| Formula | Space group | Case | Theory | Remark | Result |
|---|---|---|---|---|---|
| half-Heusler LiAlSi | - | (110) surface | DFT (r2SCAN) | on (110), next to Al and Si | activation barrier E_a for H2(ads) dissociation calculated with the r2SCAN functional 0.69 eV; activation barrier E_a for dissociative adsorption of H2(g) calculated with the r2SCAN functional 0.619 eV; transition-state (TS) energy for H2 splitting at the r2SCAN level 0.62 eV |
| Th3P4-type Nd3Se4 | - | (211) surface | DFT (r2SCAN) | on the first side of (211), next to Nd | activation barrier E_a for H2(ads) dissociation calculated with the r2SCAN functional 0.14 eV; dissociative chemisorption energy of H2 with fragments on neighbouring sites at the r²SCAN level -1.32 eV; transition-state (TS) energy for H2 splitting at the r2SCAN level -0.02 eV |
| Zr4N5 | C2/m | (201) surface | DFT (r2SCAN) | on (201), next to N and Zr | activation barrier E_a for H2(ads) dissociation calculated with the r2SCAN functional 0.65 eV; activation barrier E_a for dissociative adsorption of H2(g) calculated with the r2SCAN functional 0.495 eV; transition-state (TS) energy for H2 splitting at the r2SCAN level 0.50 eV |
| TiCrC2 | R-3m | (11-20) surface | DFT (r2SCAN) | on (11−20), next to C and Ti | activation barrier E_a for H2(ads) dissociation calculated with the r2SCAN functional 0.15 eV |
| BaMg6Ga2 | P4/mmm | (001) surface | DFT (r2SCAN) | on (001), next to Ba and Ga | activation barrier E_a for H2(ads) dissociation calculated with the r2SCAN functional 0.33 eV; activation barrier E_a for dissociative adsorption of H2(g) calculated with the r2SCAN functional 0.263 eV; dissociative chemisorption energy of H2 with fragments on neighbouring sites at the r²SCAN level -0.13 eV; transition-state (TS) energy for H2 splitting at the r2SCAN level 0.26 eV |
| BaPdGe | P213 | (110) surface | DFT (r2SCAN) | on (110), next to Pd | activation barrier E_a for H2(ads) dissociation calculated with the r2SCAN functional 0.00 eV |
| NiHf2N2 | I4/mmm | (001) surface | DFT (r2SCAN) | on (001), next to Hf and N | activation barrier E_a for H2(ads) dissociation calculated with the r2SCAN functional 0.84 eV; activation barrier E_a for dissociative adsorption of H2(g) calculated with the r2SCAN functional 0.752 eV; dissociative chemisorption energy of H2 with fragments on neighbouring sites at the r²SCAN level 0.71 eV; transition-state (TS) energy for H2 splitting at the r2SCAN level 0.75 eV |
| TaFe2B2 | P4/mbm | (111) surface | DFT (r2SCAN) | on (111), next to Fe and Ta | activation barrier E_a for H2(ads) dissociation calculated with the r2SCAN functional 0.06 eV; transition-state (TS) energy for H2 splitting at the r2SCAN level -0.56 eV; dissociative chemisorption energy of H2 with fragments on neighbouring sites at the r²SCAN level -1.28 eV |